clean (10-10) facet of GaN, ordered monolayer of the thiol C12H10S (R-SH → RS* + H*, R = biphenyl-4-yl, H* on a surface anion), 2.43 molecules per nm², 2 per cell; optB88-vdW on rev-vdW-DF2 geometries (remark: not checked against measurements); per-molecule reaction energy ΔE_r (from the uncoated surface and gaseous reactant, ΔE_r < 0 favorable): -3.75 eV
single Y interstitial in amorphous sp² BN, mean over cells' lowest sites; r2SCAN (remark: not checked against measurements; the glass is a bond-switching model; a charge between them is left out, as it didn't stay on the guest); transition level (3+/+) above E_v: 0.45 eV
amorphous Ga-Zn oxide (Ga:Zn = 5:1), O atom (bonded to 3 Ga at 1.86 to 2.06 Å), defect-free, quenched sample 4; r2SCAN with semicore states (remark: such values missed their lab check; a learned potential made the glass); ¹⁷O quadrupolar coupling constant C_Q: 5.10 MHz
Mo in Im-3m, ordered alloy with Cu on 1 of 16 Mo sites, neutral Mo15Cu cell of symmetry Pm-3m, in tension along [100], other stresses relaxed; r2SCAN; strain perpendicular to both the pulling direction and [010] at 1% axial extension: -0.3 %; strain perpendicular to both the pulling direction and [010] at 2.5% axial extension: -0.7 %; strain perpendicular to both the pulling direction and [010] at 5% axial extension: -1.4 %; strain perpendicular to both the pulling direction and [010] at 7.5% axial extension: -2.1 %; strain perpendicular to both the pulling direction and [010] at 10% axial extension: -2.8 %; strain perpendicular to both the pulling direction and [010] at 11.2% axial extension: -3.2 %
Co replacing Al at the coincidence interface between Al3Sc(111) and Ti(0001), one solute atom per 0.87 nm², matched at 1:4 surface cells, rotated by 0°, Ti strained by -1.6% and -1.6%; r2SCAN (remark: not checked against measurements; an idealized interface, with no sites tried inside the Ti); minimum segregation energy over all sites, relative to a substitutional site in bulk Al3Sc (negative if bound): 0.15 eV
aqueous-phase conversion of [Fe(H3SiO4)(H2O)5]⁺ to [Fe(H3SiO4)(OH)(H2O)4] with release of H⁺, ligand, in any protonation state: silicate; ωB97M-V/C-PCM//B3LYP-D4 with no outer waters and a literature proton hydration energy (remark: the same calculation in ωB97M-V/SMD missed its lab check); acid ionization constant (pK_a) at 25 °C: 10.3
tantalum diboride (TaB2) in No. 191, substitutional Na on the Ta site; RPBE on r2SCAN geometries (remark: not checked against measurements); dissolution energy of Na with elemental bulk Na and Ta as reference states: 1.15 eV
Ga on Si's site near the interface of SiO2 on the polar faces of Al0.25Ga0.75N, 5.8 Å into the amorphous SiO2 from interface 2, the N face, (000-1), of Al0.25Ga0.75N against SiO2, at a site bonded to 4 O; HSE06 (remark: one site in one model); total spin moment in charge state 0: 1 Bohr magnetons; shortest bond length of the Ga atom, to O, charge state 0: 1.770 Å; IAO-based partial atomic charge on Ga at total charge 0: 1.25 e; Hirshfeld spin on the main spin-bearing atom, O, q = 0: 0.78 Bohr magnetons
SiH2Cl2* ⟶ SiH2Cl* + Cl* on a 17.7 nm⁻² Pt-precovered, Si-terminated PtSi(011) surface (b < a < c), 1.58 nm² cell; RPBE//rev-vdW-DF2 (remark: an adsorbed state may be short-lived; the path may rise further; only an estimate, as no saddle converged; further bonds break past the saddle); reverse activation barrier from the separately adsorbed products: 0.85 eV
aqueous cleavage of the Si-Si bond of SiF3-SiH2CH3 (a cluster model of carbon-doped silicon) by F⁻, 3 further explicit waters, etchant at 1 mol/L, associative path; DLPNO-CCSD(T)/CBS//B3LYP-D4 plus ωB97M-V/SMD solvation (remark: this method missed its lab check); relative Gibbs energy of intermediate 1 (adduct, 25 °C, separated reactants = 0): -12.9 kJ mol⁻¹; Gibbs free energy of TS2 (Si–O bond formation) relative to the separated reactants at 25 °C: 15.8 kJ mol⁻¹; ΔG of the second intermediate vs. separated reactants (adduct, 25 °C): 15.3 kJ mol⁻¹; Gibbs energy of the third transition state relative to the separated reactants (Si-Si breaks and H transfer, 25 °C): 95.4 kJ/mol; product-complex free energy at 25 °C, referenced to the free reactants: -132.0 kJ mol⁻¹
cubic gallium(III) arsenide, complex of an As-on-Ga antisite defect and a H interstitial defect, charge 0, spin 1/2, about C3v symmetry, nucleus: As with 3 Ga at 2.45 to 2.46 Å and 1 As at 2.52 Å, with the most spin, mean of 3 alike; PBEsol on HSE06 geometries (remark: this charge is never the stable one); C_Q(⁷⁵As): 89.6 MHz; N↑ − N↓ in the atom's Voronoi cell: 0.148 electrons
Ru(0001) with one fcc-bound H atom per top-layer Ru atom, C atom (bonded to F, and to 3 Ru of the surface) of intact adsorbed CF, coverage 0.99 per nm²; r2SCAN+rVV10 (remark: at best metastable, as a reacted form is lower; a bond of the surface opens); C–F bond length: 1.32 Å; minimum adsorbate–substrate bond length d(C–Ru): 2.00 Å; d_max(C–Ru) to the surface: 2.01 Å; vertical offset Δz from the highest non-H atom of the pre-adsorption surface: 1.4 Å
gas-phase ligand exchange Hf(N(CH3)2)3Cp + BH3 → HfH(N(CH3)2)2Cp + BH2N(CH3)2; PW6B95-D3(BJ)//ωB97X-D3(BJ) (remark: not checked against measurements); relative enthalpy ΔH of the singlet TS in step 2 of 2 at 298 K (separated reactants as zero): -130.1 kJ mol⁻¹
monoclinic HfO2(-111) with hydroxyl coverages of 2.3 OH/nm² (terminal) and 2.3 OH/nm² (bridging), reaction O-H* + O-HfBr3* → (O)2HfBr2* + HBr (later ligand exchange; following O-H* + HfBr4 → O-HfBr3* + HBr; the grafted Hf is bonded to two O and one OH of the surface), 1.31 nm² cell; ωB97M-V//r2SCAN+rVV10 (remark: r2SCAN+rVV10 missed its lab check on barriers; a lower path may exist; other bonds change too; the path ends above the lowest product, and the step's own rise may be far lower; the saddle may be that of another motion); ΔE‡_overall, largest rise from any state to a subsequent one, desorption step included: 2.68 eV
intermediate in the aqueous oxidation of the Si-Si bond of Si(SiH3)F2-SiH3 (a cluster model of silicon) by H2O2, 2 further explicit waters, etchant at 1 mol/L, multistep oxidation; at this point: adduct; ωB97M-V/SMD//B3LYP-D4; Wiberg bond index of the Si–Si bond to the leaving group: 0.90; intrinsic atomic orbital (IAO) charge on the Si center: 1.15 e; intrinsic atomic orbital (IAO) charge of the departing silicon: 0.31 e; Wiberg bond order of the new Si–O bond: 0.45
CHCCH(CH)O on the (100) surface of rhodium; r2SCAN+rVV10//rev-vdW-DF2 (remark: the same calculation in rev-vdW-DF2 missed its lab check); reaction energy to form it from the gases CH4, H2O and H2: 4.74 eV